r2SCAN+rVV10 predicts that the orthorhombic Ga2CaTe4 (0 1 0) surface (space group Cccm) has a surface formation energy of 0.42 J/m².
r2SCAN predicts that the tetragonal In2Au4Na (1 0 1) surface (space group I4/mmm) (remark: perhaps lowered by a distortion) has a surface formation energy of 0.51 J/m².